| formula | symmetry | system | theory | remark | surface energy σ [J/m2] |
|---|---|---|---|---|---|
| 2H-AlP | - | (11$\bar{2}$0)-oriented surface, d$_{slab}$ = 3.9 Å | DFT-LDA | doubtful: it includes the strain energy of another functional's geometry | 0.86 |
| rhombohedral In$_2$NSb | R3m | (11$\bar{2}$0)-oriented surface, d$_{slab}$ = 5.8 Å | GGA-PBEsol | - | 0.39 |
| rhombohedral Al$_2$AsSb | R3m | (11$\bar{2}$0)-oriented surface, d$_{slab}$ = 6.2 Å | PET-MAD-S 1.6+D3(BJ) (machine-learned potential) | - | 0.83 |
| tetragonal Co$_2$NiSi$_6$ | I4/mmm | (100)-oriented surface, d$_{slab}$ = 3.8 Å | GGA-PBE | doubtful: it includes the strain energy of another functional's geometry | 1.48 |